Task: estimate the HISS result for interstitial Cl in a-InGaZnO<sub>4</sub> at a reduced density of 4.75 g/cm³ (remark: a learned potential made the glass; not checked against measurements; a lower hop is often missed; one hop doesn't show how mobile it is).
Answer: spread (standard deviation) across sites of the lowest one-hop diffusion barrier of Cl, charge -1 0.49 eV